Crystal  Space group  System  Theory  Remark  Surface energy σ [J m-2]
Ni$_5$Ge  C2/m  (100) facet, 11.0 Å film  r2SCAN+rVV10  doubtful: it includes the strain energy of another functional's geometry  2.66
Mn$_3$Fe  I4/mmm  (100) facet, 7.0 Å film  PBEsol  doubtful  3.45
MgLaPdSi$_2$  I-4m2  (100) facet, 12.5 Å film  r2SCAN+D3(BJ)-ATM+SOC  doubtful: it includes the strain energy of another functional's geometry  1.62
LaRhGe$_2$  Cmcm  (001) facet, 6.5 Å film  PBEsol  -  1.22
MoIr$_2$  Pnma  (100) facet, 7.1 Å film  r²SCAN  -  3.12
Ti3VO8  Immm  (010) surface, 9.7 Å film  HSE06  doubtful: it includes the strain energy of another functional's geometry  0.78
Cs$_2$CaI$_4$  I4/mmm  (100) facet, 12.1 Å film  SevenNet-0 (machine-learned potential)  -  0.05
La3PSe2  Immm  (001) surface, 19.2 Å film  r²SCAN  -  0.79
Y$_3$CBi  P4/mbm  (100) facet, 10.3 Å film  vdW-DF-C09  doubtful: it includes the strain energy of another functional's geometry  1.42
Sc$_3$Pd$_2$Zn  P4/mmm  (110) facet, 9.3 Å film  PET-MAD-S 1.6 (machine-learned potential)  -  1.33
YO$_2$  C2/m  (010) facet, 5.6 Å film  vdW-DF2  doubtful: it includes the strain energy of another functional's geometry  1.50
Zr$_3$Ni$_2$Si$_4$  C2/m  (010) facet, 7.8 Å film  r2SCAN+rVV10  -  2.25
TiW  Cmme  (110) surface, 6.4 Å film  PBEsol  -  2.99
HfTiSe$_4$  Imma  (110) facet, 7.7 Å film  PBEsol  -  0.50
Fe$_2$CoNi$_2$  R-3m  (10-11) facet, 8.6 Å film  BEEF-vdW  doubtful: it includes the strain energy of another functional's geometry  2.37
Cu3Sn2Bi  P63/mmc  (10-10) surface, 3.6 Å film  HSE06  doubtful: it includes the strain energy of another functional's geometry  0.48